Calculated properties

compound	space group	method	elastic shear modulus [GPa]	Young's modulus E [GPa]	Poisson's ratio	calculated density [g/cm3]	modulus of hydrostatic compression [GPa]	elastic anisotropy (universal index)
Ba2CoF6	I4/mmm	r2SCAN+U	30.3	79.0	0.30	5.46	65.2	0.53